DFT results

According to ωB97M-V/SMD//B3LYP-D4, the second transition state in the aqueous cleavage of the Sn-O bond of Sn(OH)3-OGa(OH)2(H2O) (a cluster model of an oxide of In, Ga, Zn or Sn, such as IGZO or ITO) by HF (3 further explicit waters, etchant at 1 mol/L, a path on which the metal first binds the new group; at this point: Sn-O breaks and H transfer) has a Wiberg bond order (WBO) of the tin–oxygen bond to the leaving group of 0.03, a q_IAO(central Sn) of 2.01 e and a leaving O atom charge (IAO) of -0.92 e.